First-principles data

* CaAlO(BO3) (Ccc2): DFT-r2SCAN density 2.61 g/cm³, energy above competing phases 10 meV/atom, cohesive energy 6.46 eV/atom
* Sr3V5O12 (Ia-3d): r²SCAN+U density 4.57 g/cm³, energy above competing phases 32 meV/atom
* Ga2AlN3 (Cmc2_1): r²SCAN+rVV10 density 5.24 g/cm³, energy above competing phases 1 meV/atom, cohesive energy 5.05 eV/atom
* GaNbO3 (C2/m): DFT-r2SCAN density 4.10 g/cm³, energy above competing phases 174 meV/atom, cohesive energy 5.77 eV/atom
* Ti3CdC2 (P63/mmc): DFT-r2SCAN density 5.81 g/cm³, energy above competing phases -8 meV/atom, cohesive energy 5.84 eV/atom, states at Fermi level 0.34 per eV per atom
* Pd13Te3 (Fd-3m): DFT-r2SCAN density 11.22 g/cm³, energy above competing phases 9 meV/atom, cohesive energy 3.97 eV/atom, states at Fermi level 0.54 per eV per atom
* Y2CuSi (Amm2): r²SCAN+rVV10 density 5.09 g/cm³, energy above competing phases 16 meV/atom, cohesive energy 5.01 eV/atom, states at Fermi level 0.69 per eV per atom
* Ga2SeS (P-3m1): r²SCAN+D4 density 4.50 g/cm³, energy above competing phases 11 meV/atom
* Mn4Co11Ge5 (R-3m): DFT-r2SCAN density 8.87 g/cm³, energy above competing phases 3 meV/atom, cohesive energy 4.42 eV/atom, states at Fermi level 0.37 per eV per atom
* Ca6PtAg5 (Cmmm): DFT-r2SCAN density 5.58 g/cm³, energy above competing phases 32 meV/atom, cohesive energy 3.11 eV/atom, states at Fermi level 0.71 per eV per atom
* K4SrI6 (R-3c): r²SCAN+rVV10 density 3.53 g/cm³, energy above competing phases 29 meV/atom, cohesive energy 3.04 eV/atom
* La2Zn5Pb (Cmcm): DFT-r2SCAN density 7.68 g/cm³, energy above competing phases 8 meV/atom, cohesive energy 2.73 eV/atom, states at Fermi level 0.46 per eV per atom
* Ni5SbSe2 (I4/mmm): r²SCAN+rVV10 density 7.81 g/cm³, energy above competing phases -2 meV/atom, cohesive energy 4.35 eV/atom, states at Fermi level 0.66 per eV per atom
* ScFe10Si2 (Immm): DFT-r2SCAN density 6.76 g/cm³, energy above competing phases 31 meV/atom, cohesive energy 4.81 eV/atom, states at Fermi level 0.54 per eV per atom
* ScGeSe3 (Cmc2_1): r²SCAN+D4 density 4.88 g/cm³, energy above competing phases 102 meV/atom, states at Fermi level 0.22 per eV per atom
* CrVO4-type aluminum orthophosphate: r²SCAN+rVV10 density 3.53 g/cm³, energy above competing phases 27 meV/atom, cohesive energy 5.98 eV/atom; vs lab value: AlPO4 (berlinite, P3121): density 2.57 g/cm³